Calculated properties

CF3 adsorbed on α-cristobalite SiO2(101) with 2.4 –OSi(CH3)3 and 2.4 –OH per nm², molecular adsorbate, areal density 0.61 nm⁻²; RPBE-D3//r2SCAN+rVV10 (remark: not checked against measurements; one of several forms of this termination; at best metastable, as a reacted form is lower in r2SCAN+rVV10); adsorption energy (negative if bound): -0.12 eV